First-principles data

compound & symmetry & theory & result \\
\hline
Y₂Cr₂Ge₂C & C2/m & r2SCAN & principal EFG component Vzz at the Y site 1.47 ×10²¹ V/m²; quadrupole asymmetry parameter for yttrium 0.98; principal EFG component Vzz at the Cr site -3.05 ×10²¹ V/m²; quadrupole asymmetry parameter for chromium 0.39; modulus of the chromium nuclear quadrupole coupling e²Qq/h 11.1 MHz; maximum chromium nuclear quadrupole resonance (NQR) frequency 5.67 MHz \\
Y2GeBr2 & R-3m & r²SCAN+rVV10 & me* 0.38 m₀ \\
Ag₅Zn₂Ga₂ & P1̄ & r2SCAN & principal EFG component Vzz at the Zn site 1.21 ×10²¹ V/m²; quadrupole asymmetry parameter for zinc 0.35; modulus of the zinc nuclear quadrupole coupling e²Qq/h 3.56 MHz; maximum zinc nuclear quadrupole resonance (NQR) frequency 1.04 MHz; principal EFG component Vzz at the Ga site -2.84 ×10²¹ V/m²; quadrupole asymmetry parameter for gallium 0.29 \\
Ca₈RhZn₂ & C2/m & r2SCAN & volume 30.4 A^3/atom \\